Computed values

* Mo₃Ta₂S₅Se₅ (P1), substitutional Sb on the Mo site (next to 4 S and 2 Se), on 1 of 6 sublattice sites: SevenNet-0 (machine-learned potential) (remark: doubtful: it includes the strain energy of another functional's geometry) substitution energy 2.86 eV
* Ga2AlAsSb2 (Cm), Ge substituting for Al, 1 in 6: optB88-vdW (remark: doubtful: it includes the strain energy of another functional's geometry) substitution energy 1.07 eV
* WPdP₂ (P6₃/mmc), substitutional S on the P site, on 1 of 16 sublattice sites: HSE substitution energy 0.15 eV
* ordered Sn₀.₃Ge₀.₆Si₀.₁ (Cm), substitutional Sb on the Sn site (site 1 of 3), on 1 of 9 sublattice sites: GGA-PBEsol substitution energy 0.62 eV
* In₃Mg₅Sr₂ (C222), substitutional Eu on the Sr site, on 1 of 6 sublattice sites: r²SCAN substitution energy -0.02 eV
* Ag2CdGeS4 (Pmn21), Fe substituting for Ag, 1 in 8: GGA-PBEsol substitution energy 0.58 eV
* Hf₂GeSb (R3m), substitutional Pb on the Sb site, on 1 of 13 sublattice sites: TM (remark: doubtful: it includes the strain energy of another functional's geometry) substitution energy 1.75 eV
* WNb₃SeTe₇ (Cm), substitutional As on the Se site, on 1 of 4 sublattice sites: rev-vdW-DF2 (remark: doubtful: it includes the strain energy of another functional's geometry) substitution energy 1.05 eV
* Pt₂CoW (I4/mmm), substitutional Hf on the W site, on 1 of 9 sublattice sites: N12 (remark: doubtful: it includes the strain energy of another functional's geometry) substitution energy -2.63 eV
* 6R-TaS₂ (R3m), substitutional Sb on the S site (site 1 of 4), on 1 of 16 sublattice sites: HSE06+D3(BJ) (remark: doubtful: the cells may differ in a second way, such as a distortion that only some of them made, so their differences needn't come from the stated change) substitution energy 2.15 eV
* Ca₈Sb₅Te (I4̄), substitutional Sn on the Sb site (site 1 of 2), on 1 of 10 sublattice sites: BEEF-vdW (remark: doubtful: it includes the strain energy of another functional's geometry) substitution energy 1.31 eV
* Ni₂Pd₉Te (P4/mmm), substitutional Pt on the Pd site (site 2 of 4), on 1 of 18 sublattice sites: r2SCAN+rVV10 (remark: doubtful: it includes the strain energy of another functional's geometry) substitution energy -0.42 eV
* LiBC (P6₃/mmc), substitutional Cd on the B site, on 1 of 18 sublattice sites: LDA (remark: doubtful: it includes the strain energy of another functional's geometry) substitution energy 8.14 eV
* Sc2Rh4ZnSn (R-3m), Al substituting for Zn, 1 in 4: MACE-MPA-0 (machine-learned potential) substitution energy -1.13 eV
* BaPt2Ga2 (I4/mmm), Sr substituting for Ba, 1 in 5: GGA-PBEsol substitution energy -0.17 eV
* SnSr₂O₄ (Cmce), substitutional Re on the Sn site, on 1 of 4 sublattice sites: r2SCAN+rVV10 substitution energy 1.28 eV